DFT results

(001)-oriented Sr4Ti4N7 surface (space group P-42m, no. 111) | r2SCAN | surface energy per unit area: 0.7 J/m^2
(10-12)-oriented Tc5Si3 surface (space group P63/mcm, no. 193) | r2SCAN | surface energy per unit area: 2.2 J/m^2
ScAlTeO6 (space group P312), (11-22) surface | r2SCAN | surface energy per unit area: 1.5 J/m^2
Ga2Se3 (space group Cmc21), (130) surface | r2SCAN+rVV10 | surface energy per unit area: 0.4 J/m^2
La2O2(CO3) (space group Cmcm, no. 63), (100)-oriented surface | r2SCAN | surface energy per unit area: 0.6 J/m^2
(121)-oriented Cs3InSbAs surface (space group Ima2, no. 46) | r2SCAN+rVV10 | surface energy per unit area: 0.3 J/m^2
(ClF4)(BF4) (space group Amm2), (031) surface | r2SCAN+rVV10 (remark: perhaps lowered by a distortion) | surface energy per unit area: 0.2 J/m^2
SrHfSe3 (space group P63/mmc), (10-10) surface | r2SCAN+rVV10 | surface energy per unit area: 0.2 J/m^2
(40-41)-oriented Nb4SeS3 surface (space group P-6m2, no. 187) | PBEsol | surface energy per unit area: 1.3 J/m^2
(001)-oriented SnGe3O8 surface (space group Immm, no. 71) | r2SCAN | surface energy per unit area: 1.1 J/m^2
Cs2Sn2Te5 (space group C2/c), (111) surface | r2SCAN+rVV10 | surface energy per unit area: 0.2 J/m^2
(001)-oriented K5CuO4 surface (space group P-1, no. 2) | r2SCAN+U | surface energy per unit area: 0.2 J/m^2